{"compound": "MgNbVIr3Sb3", "space_group": "Cm", "method": "DFT-r2SCAN", "formation energy [eV/atom]": -0.61}
{"compound": "CuGaHg2MgTe5", "space_group": "C2", "method": "DFT-r2SCAN", "volume [Å³/atom]": 31.7}
{"compound": "Na4MgAlAs3", "space_group": "P21/c", "method": "DFT-r2SCAN", "shear modulus [GPa]": 25, "Young's modulus [GPa]": 62}
{"compound": "Ge3Nb2Zr3 (11-22)", "space_group": "P6_3/mcm", "method": "DFT-r2SCAN", "work function [eV]": 3.82}